Simulation summary

compound & case & method & remark & result \\
\hline
amorphous SiO2 with 4.1 OH/nm² & inhibitor layer of 1,3-diisopropylimidazol-2-ylidene (bound by IiPr + H* → C9H17N2*), simulation cell cross-section 1.45 nm² & r2SCAN+rVV10 & this method missed its lab check on layers' densities and losses; one more molecule would fit; one patch of a glass that a learned potential made; the slab has a lower form & differential reaction energy per molecule between coverages of 0 and 0.7 nm⁻² -2.48 eV; differential reaction energy per molecule between coverages of 0.7 and 1.4 nm⁻² -1.76 eV \\
pristine Cu(111) & inhibitor layer of butylsilane (bound by SiH3(nBu) → SiC4H11* + ½ H2), simulation cell cross-section 1.48 nm² & optB88-vdW//r2SCAN+rVV10 & r2SCAN+rVV10 missed its lab check on layers' densities and losses & differential reaction energy per molecule between coverages of 0 and 0.7 nm⁻² -0.72 eV; differential reaction energy per molecule between coverages of 0.7 and 1.3 nm⁻² -0.79 eV; differential reaction energy per molecule between coverages of 1.3 and 2 nm⁻² -1.07 eV; differential reaction energy per molecule between coverages of 2 and 2.7 nm⁻² -0.85 eV; differential reaction energy per molecule between coverages of 2.7 and 3.4 nm⁻² -0.81 eV; differential reaction energy per molecule between coverages of 3.4 and 4 nm⁻² -1.09 eV \\
clean, unfunctionalized surface of amorphous HfO2 & inhibitor layer of aniline (bound by aniline → C6H6N* + H*), simulation cell cross-section 1.19 nm² & optB88-vdW//r2SCAN+rVV10 & r2SCAN+rVV10 missed its lab check on layers' densities and losses; one patch of a glass that a learned potential made & differential reaction energy per molecule between coverages of 0 and 0.8 nm⁻² -1.86 eV; differential reaction energy per molecule between coverages of 0.8 and 1.7 nm⁻² -2.07 eV; differential reaction energy per molecule between coverages of 1.7 and 2.5 nm⁻² -0.97 eV \\
clean tungsten (110) surface & ordered monolayer of the carboxylic acid C13H10O2 (R-COOH → RCOO* + ½ H2, R = biphenyl-4-yl) & BEEF-vdW on rev-vdW-DF2 geometries & not checked against measurements; a small difference, which magnifies errors & incremental reaction energy per added molecule (4.04 → 4.72 nm⁻², negative if exothermic) -2.1 eV \\
adsorbate-free α-Al2O3(0001) & ordered monolayer of the thiol C11H25NS (R-SH → RS* + H*, R = 11-aminoundecyl, H* on a surface anion) & optB88-vdW on rev-vdW-DF2 geometries & not checked against measurements; a small difference, which magnifies errors & incremental reaction energy per added molecule (2.56 → 3.41 nm⁻², negative if exothermic) -2.8 eV; incremental reaction energy per added molecule (3.41 → 5.11 nm⁻², negative if exothermic) -2.8 eV \\